- LiF(s) (Fm-3m), etch reaction LiF(s) + THF(g) → LiF(THF)(g): ωB97M-V//r2SCAN+rVV10 (remark: only r2SCAN+rVV10 has a lab check's verdict) overall reaction energy per atom removed 2.04 eV
- fluorinated rutile SnO₂ (110) facet with 9.3 × 10¹⁴ F atoms/cm², reaction Sn* + 4 F* + iPrOH(g) → Sn vacancy + SnF3(OiPr)(g) + HF(g) at a top Sn atom (originally bonded to 5 O and 1 F), 1.29 nm² supercell: HSE06-D3(BJ)//r2SCAN+rVV10 (remark: r2SCAN+rVV10 missed its lab check on which materials etch; sensitive to the slab's thickness) overall reaction energy per atom removed 5.83 eV
- SnF₄(s) (I4/mmm), etch reaction SnF4(s) + 2 HCOOH(g) → SnF2(HCOO)2(g) + 2 HF(g): r2SCAN+rVV10 overall reaction energy per atom removed 1.55 eV
- fluorinated α-Al₂O₃(0001) with 10.2 F/nm², reaction Al* + 3 F* + en(g) → Al vacancy + AlF3(en)(g) (en = ethylenediamine) at a top Al atom (originally bonded to 3 F and 3 O), reconstructed surface, 1.37 nm² cell: r2SCAN+rVV10 (remark: not checked against measurements; the surface has many rebuilt forms, and lower ones may exist) overall reaction energy per atom removed 2.61 eV
- AlF₃(s) (R-3c), etch reaction AlF3(s) + 2 PEt3(g) → AlF3(PEt3)2(g): ωB97M-V//r2SCAN+rVV10 (remark: only r2SCAN+rVV10 has a lab check's verdict) overall reaction energy per atom removed 0.98 eV
- GaF₃(s) (R-3c), etch reaction GaF3(s) + 3 H2(g) → GaH3(g) + 3 HF(g): RPBE//r2SCAN+rVV10 (remark: only r2SCAN+rVV10 has a lab check's verdict) overall reaction energy per atom removed 2.79 eV
- fluorinated m-HfO₂(1̄11) with 18.3 F/nm², reaction Hf* + 4 F* + 2 Hacac(g) → Hf vacancy + HfF2(acac)2(g) + 2 HF(g) at a top Hf atom (originally bonded to 6 F; already out on the surface, 6.3 Å from its lattice site), reconstructed surface, 1.31 nm² cell: ωB97M-V//r2SCAN+rVV10 (remark: r2SCAN+rVV10 missed its lab check on which materials etch; the surface has many rebuilt forms, and lower ones may exist; the surface is metastable, as it has a lower form) overall reaction energy per atom removed 1.83 eV
- FeF₃(s) (R-3c), etch reaction FeF3(s) + 2 Hacac(g) → FeF(acac)2(g) + 2 HF(g): rev-vdW-DF2//r2SCAN+rVV10 (remark: only r2SCAN+rVV10 has a lab check's verdict) overall reaction energy per atom removed 1.28 eV
- BaF₂(111) facet, reaction Ba* + 2 F* + 2 SiI4(g) → Ba vacancy + BaI2(g) + 2 SiFI3(g) at a top Ba atom (originally bonded to 7 F), 1.48 nm² supercell: HSE06-D3(BJ)//r2SCAN+rVV10 (remark: r2SCAN+rVV10 missed its lab check on which materials etch) overall reaction energy per atom removed 4.21 eV
- SrF₂(111) facet, reaction Sr* + 2 F* + 2 Ga(NMe2)3(g) → Sr vacancy + Sr(NMe2)2(g) + 2 GaF(NMe2)2(g) at a top Sr atom (originally bonded to 7 F), 1.29 nm² supercell: ωB97M-V//r2SCAN+rVV10 (remark: r2SCAN+rVV10 missed its lab check on which materials etch) overall reaction energy per atom removed 8.91 eV
- ZrF₄ (amorphous), reaction Zr* + 4 F* + SiBr4(g) → Zr vacancy + ZrF3Br(g) + SiFBr3(g) at a top Zr atom (originally bonded to 6 F), 1.39 nm² supercell: HSE06-D3(BJ)//r2SCAN+rVV10 (remark: r2SCAN+rVV10 missed its lab check on which materials etch; one site of one small amorphous model) overall reaction energy per atom removed 2.45 eV
- ZnCl₂(100) (δ polymorph), reaction Zn* + 2 Cl* + 2 Htfac(g) → Zn vacancy + Zn(tfac)2(g) + 2 HCl(g) (tfac = trifluoroacetylacetonate) at a top Zn atom (originally bonded to 4 Cl), 1.82 nm² supercell: HSE06-D3(BJ)//r2SCAN+rVV10 (remark: r2SCAN+rVV10 missed its lab check on which materials etch) overall reaction energy per atom removed 2.91 eV